With DFT (PBE), we obtain for Cu2AlGaS4 (space group I-4) (remark: doubtful: it includes the strain energy of another functional's geometry) a CuAlS2–CuGaS2 mixing energy (I-42d endmembers as reference) of 1.362 meV/atom.